Simulation summary

[DFT-r2SCAN] AsAu₂P₂(010) surface (C2/m, no. 12): work function φ = 5.15 eV
[DFT-r2SCAN] Mg2ZnTe3 (Cc): electronic contribution to the dielectric constant from r2SCAN = 5.76
[HSE06 with spin-orbit coupling where it matters, averaged at 300 K, over all directions] barium lead sulfide (BaPbS₂) (Amm2, no. 38), carriers: holes: average effective mass of holes with the HSE06 hybrid functional = 0.58 mₑ
[r2SCAN+U] nickel oxide (Ni₉O₁₄) (P1̄, no. 2): formation energy = -0.91 eV atom⁻¹
[DFT-r2SCAN] palladium tin telluride (Pd₅SnTe₂) (I4/mmm, no. 139): volume per atom = 19.8 A^3/atom
[PET-MAD] zinc indium telluride (Zn₅InTe₆) (R3m, no. 160), temperature: 640: thermal expansion anisotropy (α_max − α_min along the cell axes) from 300 K to 640 K in MD with a universal potential = 4.5 10⁻⁶/K
[r2SCAN+rVV10] calcium indium sulfide (Ca₃In₂S₄) (P3̄m1, no. 164): crystallographic density Dx = 3.68 g/cm3, energy relative to the most stable decomposition products = 52 meV atom⁻¹, atomization energy per atom = 4.46 eV atom⁻¹
[PBEsol, at the ground state's structure] Y4Si2O7S3 (I41/amd): estimated energy separation from the Ce³⁺ 5d state to the conduction band minimum = 0.21 eV